PET-OMAD-S (machine-learned potential) predicts that Ge2Si (P3m1) (-1% uniaxial strain along [11-20]) has a strain energy Es of 0.856 meV per atom and a uniaxial stress σ (positive in tension) of -1.242 GPa.
PET-OMat-S (machine-learned potential) gives V3Co4NiSi4 (Pm) (-2.4% biaxial strain in the (001) plane) a strain energy Es of 13.19 meV per atom and an avg. in-plane stress (+ = tension) of -7.570 GPa.